Simulation summary

Task: estimate the WC result for TiWN$_{2}$ (#166) (under 1.5 GPa).
Answer: N(E) within ~0.2 eV of E$_{F}$ 0.513 states/eV per atom and mean magnitude of the group velocity on the Fermi surface 6.120 10⁵ m/s

Task: estimate the PBE result for L10 manganese aluminum.
Answer: N(E) within ~0.2 eV of E$_{F}$ 0.540 states/eV per atom, mean magnitude of the group velocity on the Fermi surface 4.629 10⁵ m/s, DOS spin polarization near E$_{F}$ -39.57 %, G$_{H}$ 83.28 GPa, Young's modulus E in the Hill approximation 206.2 GPa and elastic stiffness constant C$_{11}$ 286.1 GPa

Task: estimate the PBEsol result for PtCuAl (P3m1) (at 9 GPa).
Answer: N(E) within ~0.2 eV of E$_{F}$ 0.456 states/eV per atom and mean magnitude of the group velocity on the Fermi surface 6.957 10⁵ m/s

Task: estimate the revTPSS result for In2TeS (R-3m).
Answer: N(E) within ~0.2 eV of E$_{F}$ 0.473 states/eV per atom and mean magnitude of the group velocity on the Fermi surface 7.355 10⁵ m/s

Task: estimate the PBE result for Fe$_{5}$Co$_{2}$PtNi$_{2}$ (#123) (under 6 GPa).
Answer: N(E) within ~0.2 eV of E$_{F}$ 1.128 states/eV per atom, DOS spin polarization near E$_{F}$ -73.32 % and largest single-site spin moment (m$_{max}$) 2.816 μB

Task: estimate the PBEsol result for WMoSiN (#160) (under 1.5 GPa).
Answer: N(E) within ~0.2 eV of E$_{F}$ 0.594 states/eV per atom and mean magnitude of the group velocity on the Fermi surface 4.028 10⁵ m/s

Task: estimate the PBEsol result for PbFe2SnO6 (P4/mmm) (at 1.5 GPa).
Answer: N(E) within ~0.2 eV of E$_{F}$ 0.421 states/eV per atom, DOS spin polarization near E$_{F}$ 2.23 % and largest single-site spin moment (m$_{max}$) 2.698 μB

Task: estimate the LDA result for LaCu$_{2}$Ge$_{2}$ (#139).
Answer: N(E) within ~0.2 eV of E$_{F}$ 0.279 states/eV per atom

Task: estimate the LDA result for MoNiSi4 (R-3m) (remark: doubtful).
Answer: N(E) within ~0.2 eV of E$_{F}$ 0.266 states/eV per atom

Q: What does LDA give for RhNi (#166) (fixed CoNi cell)?
A: The N(E) within ~0.2 eV of E$_{F}$ is 1.540 states/eV per atom, the mean magnitude of the group velocity on the Fermi surface is 3.504 10⁵ m/s and the largest single-site spin moment (m$_{max}$) is 0.000 μB.

Q: What does WC give for RuCuGa (#107) (fixed RuCuAl cell)?
A: The N(E) within ~0.2 eV of E$_{F}$ is 0.955 states/eV per atom and the mean magnitude of the group velocity on the Fermi surface is 2.989 10⁵ m/s.

Task: estimate the PBEsol result for MnCoPdNi (#25).
Answer: N(E) within ~0.2 eV of E$_{F}$ 0.788 states/eV per atom, mean magnitude of the group velocity on the Fermi surface 2.854 10⁵ m/s, DOS spin polarization near E$_{F}$ -52.16 % and largest single-site spin moment (m$_{max}$) 3.392 μB

Q: What does LDA give for zinc-blende manganese selenide (remark: not the ground state)?
A: The N(E) within ~0.2 eV of E$_{F}$ is 0.822 states/eV per atom, the mean magnitude of the group velocity on the Fermi surface is 3.475 10⁵ m/s, the DOS spin polarization near E$_{F}$ is -21.42 % and the largest single-site spin moment (m$_{max}$) is 3.782 μB.

Q: What does PBEsol give for Au$_{2}$PdAg (#216) (fixed Au$_{2}$NiAg cell)?
A: The N(E) within ~0.2 eV of E$_{F}$ is 0.280 states/eV per atom and the mean magnitude of the group velocity on the Fermi surface is 9.894 10⁵ m/s.

Task: estimate the PBEsol result for CuCrTe$_{2}$ (#115).
Answer: N(E) within ~0.2 eV of E$_{F}$ 0.484 states/eV per atom, mean magnitude of the group velocity on the Fermi surface 4.060 10⁵ m/s, DOS spin polarization near E$_{F}$ 99.54 % and largest single-site spin moment (m$_{max}$) 3.149 μB

Q: What does LDA give for V$_{2}$Nb$_{2}$MoC$_{5}$ (#166)?
A: The N(E) within ~0.2 eV of E$_{F}$ is 0.506 states/eV per atom.

Task: estimate the PBE result for Hf$_{2}$ZrSe$_{4}$Te$_{2}$ (#12) (biaxially strained by +3% in the (100) plane) (remark: doubtful).
Answer: N(E) within ~0.2 eV of E$_{F}$ 0.105 states/eV per atom

Task: estimate the PBE result for CuZr (R-3m).
Answer: N(E) within ~0.2 eV of E$_{F}$ 1.063 states/eV per atom and mean magnitude of the group velocity on the Fermi surface 3.988 10⁵ m/s

Task: estimate the MS2 result for CoCu (#166) (under uniaxial strain of +1.5% in the [11$\bar{2}$0] direction).
Answer: N(E) within ~0.2 eV of E$_{F}$ 0.472 states/eV per atom, mean magnitude of the group velocity on the Fermi surface 5.663 10⁵ m/s, DOS spin polarization near E$_{F}$ -34.57 % and largest single-site spin moment (m$_{max}$) 1.820 μB

Task: estimate the PBE result for HfTa3C2N2 (P3m1).
Answer: N(E) within ~0.2 eV of E$_{F}$ 0.442 states/eV per atom

Task: estimate the PBEsol result for Co$_{3}$Ni$_{3}$Cd$_{2}$N$_{2}$ (#47).
Answer: N(E) within ~0.2 eV of E$_{F}$ 0.839 states/eV per atom, DOS spin polarization near E$_{F}$ -35.26 % and largest single-site spin moment (m$_{max}$) 0.902 μB

Q: What does optB88-vdW give for ScBN$_{2}$ (#187) (fixed AlBN$_{2}$ cell) (remark: doubtful)?
A: The N(E) within ~0.2 eV of E$_{F}$ is 0.117 states/eV per atom.

Q: What does r2SCAN give for MnFe$_{2}$ (#164) (biaxially strained by -2% in the (0001) plane)?
A: The N(E) within ~0.2 eV of E$_{F}$ is 0.831 states/eV per atom, the DOS spin polarization near E$_{F}$ is 48.92 % and the largest single-site spin moment (m$_{max}$) is 2.423 μB.

Task: estimate the LAK result for NbPtTe4 (P2/m) (on the lattice of VPtTe4).
Answer: N(E) within ~0.2 eV of E$_{F}$ 0.592 states/eV per atom